Calculated properties

When ScPdAg2 (#216) is calculated with DFT-r2SCAN, the interband ε2 at 0.5 eV is 96, the interband ε2 at 0.75 eV is 26, the interband ε2 at 1 eV is 8.1, the interband ε2 at 1.25 eV is 3.7, the interband ε2 at 1.5 eV is 2.1 and the interband ε2 at 2 eV is 2.3.

We ran DFT-r2SCAN on Ca2MgAu3Ga4 (#115) and found that its interband ε2 at 0.5 eV is 85, its interband ε2 at 0.75 eV is 37, its interband ε2 at 1 eV is 21, its interband ε2 at 1.25 eV is 14, its interband ε2 at 1.5 eV is 10 and its interband ε2 at 2 eV is 14.

When SrMg3 (#225) is calculated with DFT-r2SCAN, the interband ε2 at 0.5 eV is 50, the interband ε2 at 0.75 eV is 42, the interband ε2 at 1 eV is 32, the interband ε2 at 1.25 eV is 25, the interband ε2 at 1.5 eV is 24 and the interband ε2 at 2 eV is 20.

We ran DFT-r2SCAN on Ca3Rh2As3 (#63) and found that its interband ε2 at 0.5 eV is 29, its interband ε2 at 0.75 eV is 19, its interband ε2 at 1 eV is 19, its interband ε2 at 1.25 eV is 14, its interband ε2 at 1.5 eV is 15 and its interband ε2 at 2 eV is 13.

We ran DFT-r2SCAN on La3Rh3Ga2 (Cmcm) and found that its interband ε2 at 0.5 eV is 91, its interband ε2 at 0.75 eV is 63, its interband ε2 at 1 eV is 45, its interband ε2 at 1.25 eV is 29, its interband ε2 at 1.5 eV is 22 and its interband ε2 at 2 eV is 19.

We ran DFT-r2SCAN on YIrH5 (#71) and found that its interband ε2 at 0.5 eV is 0.00, its interband ε2 at 0.75 eV is 0.00, its interband ε2 at 1 eV is 0.01, its interband ε2 at 1.25 eV is 0.25, its interband ε2 at 1.5 eV is 0.68 and its interband ε2 at 2 eV is 1.3.

When Rh2IrPt (Pmmm) is calculated with DFT-r2SCAN, the interband ε2 at 3 eV is 14 and the interband ε2 at 5 eV is 4.0.

When Ca2MgAg3 (#164) is calculated with DFT-r2SCAN, the interband ε2 at 0.5 eV is 115, the interband ε2 at 0.75 eV is 52, the interband ε2 at 1 eV is 30, the interband ε2 at 1.25 eV is 19, the interband ε2 at 1.5 eV is 11 and the interband ε2 at 2 eV is 4.7.

When V4ZnC3 (P63/mmc) is calculated with DFT-r2SCAN, the interband ε2 at 3 eV is 17 and the interband ε2 at 5 eV is 11.

We ran DFT-r2SCAN on Ti2V2Mo3 (#166) and found that its interband ε2 at 3 eV is 21 and its interband ε2 at 5 eV is 13.

When AgGa2Al (#156) is calculated with DFT-r2SCAN, the interband ε2 at 3 eV is 10 and the interband ε2 at 5 eV is 1.8.

We ran DFT-r2SCAN on Hf4Co4Si7 (#139) and found that its interband ε2 at 0.5 eV is 78, its interband ε2 at 0.75 eV is 51, its interband ε2 at 1 eV is 33, its interband ε2 at 1.25 eV is 26, its interband ε2 at 1.5 eV is 19 and its interband ε2 at 2 eV is 16.